Computed values

MnMo<sub>5</sub>Ru<sub>2</sub>C<sub>4</sub>N<sub>4</sub> [Cm], intermediate pair configuration by SCAN+rVV10 (remark: doubtful: it includes the strain energy of another functional's geometry) → pair binding energy (negative = bound) -0.702 eV
Ti<sub>2</sub>NiPtAl<sub>10</sub> [I4/mmm] by PBEsol → E<sub>f</sub> -0.47 eV/atom
EuPtGe [P213], (001) surface, 6.5 Å film by HSE06 → D(E) averaged from about 0.2 eV below to about 0.2 eV above E<sub>F</sub> 0.412 states/eV per atom, spin polarisation in the vicinity of the Fermi level -6.70 %, highest spin moment of any atom 6.953 μ_B
TaRu<sub>3</sub>Ge<sub>2</sub>, slab model of the (101) surface, ~11 Å thick, indexed on the ordered crystal's axes, outermost Ru replaced by Pt by PBEsol → average nearest-neighbor distance ⟨d<sub>NN</sub>⟩ 2.549 Å, geometric thickness (center to center of the outermost atoms) 10.63 Å, substituent–host NN distance in the slab 2.530 Å
Ir<sub>4</sub>Zn<sub>5</sub> [I4/mmm], (110) surface plane, slab thickness = 5.6 Å by PET-OMat-S (machine-learned potential) → surface energy σ 2.05 J m⁻²
Mg<sub>6</sub>VCrO<sub>8</sub> [P4/mmm], neutral Mg vacancy (Vac<sub>Mg</sub>) (site 1 of 3), supercell size: 32 atoms by HSE06 → D(E) averaged from about 0.4 eV below to about 0.4 eV above E<sub>F</sub> 0.069 states/eV per atom, spin polarisation in the vicinity of the Fermi level -12.14 %, total magnetization of the cell 0.719 μ_B, highest spin moment of any atom 2.815 μ_B
MnFePt2Ni7 [Cm] by PBEsol → calculated VBM–CBM gap 0.00 eV
Cu<sub>3</sub>Ge [P6<sub>3</sub>/mmc], (10-10) surface plane, slab thickness = 13.6 Å by r²SCAN → E<sub>vac</sub> − E<sub>F</sub> 4.69 eV; vs expt.: Cu3Ge (ε1, orthorhombic, Pmmn): work function 4.47 eV (film, epitaxial on c-plane sapphire, average, calibrated against HOPG, KPFM)